Simulation summary

Formula	Symmetry	System	Method	Result
trigonal Ti16N	P-3m1	no spin	r²SCAN	formation energy per atom -0.24 eV per atom
orthorhombic HfZrCuSi4	Cmcm	(061) facet	r²SCAN	E_surf 1.66 J/m²